Mg2SnSiAs4 [I-4], -2% biaxial strain in the (100) plane by DFT (LDA) → calculated min. direct gap 1.151 eV